DFT results

According to HSE06, MgZnO2 [Cm] (remark: doubtful: it includes the strain energy of another functional's geometry) has an energy relative to the Cm order with 56% unlike pairs of 0.682 meV/atom.